Simulation summary

Compound  Case  Functional  Remark  Distance from the Cu atom to its nearest neighbour, As (charge 0) [Å]  Displacement of the Cu atom from the lattice site (charge 0) [Å]
luzonite Ga<sub>3</sub>AlAs<sub>4</sub>  Cu<sub>Ga</sub> center, an ordered alloy  r2SCAN meta-GGA  this charge state isn't settled  2.36  0.09